DFT results

formula; space group; theory; ΔE_f [eV per atom]
Cu3AgSn2S4Se2; P1; r2SCAN meta-GGA; -0.4
Hf₂ZrCo; No. 36; HSE06 hybrid DFT; 0.0
Ca₂CdI₆; No. 12; PET-MAD-S 1.6+D3(BJ) (machine-learned potential); -1.7
GaAl₅P₄As₂; No. 156; r2SCAN meta-GGA; -0.7